Calculated properties

We ran r²SCAN on Mg5Ag9 [Cm, #8] (spin polarisation off) and found that its cell volume per atom is 17.7 Å³ per atom.